Computed values

Compound; Symmetry; System; experiment; Theory; Result
VSSe; P6₃mc, No. 186; -; -; SCAN; calculated energy gap 0.00 eV
AlZnScO₄; R3m, No. 160; biaxially strained by -2% in the (0001) plane; -; HSE06+D3(BJ)-ATM; calculated direct band gap 5.098 eV
tetragonal WSi₂; -; biaxially strained by -2.4% in the (001) plane; WSi2 (hexagonal, P6222): band gap = 0.4 eV (film, thermal gap from intrinsic region above 800 K, metastable phase, sheet resistivity vs temperature); LAK; calculated energy gap 0.00 eV
Sn₇Ge; P-43m, No. 215; -; -; DFT (PBE); "lattice parameter along the a axis 6.548 Å; D_calc 5.344 g/cc; mean nearest-neighbour distance 2.789 Å; shortest center-to-vertex distance in the Sn coordination polyhedron 2.742 Å; largest Sn–ligand distance in the first coordination shell 2.868 Å"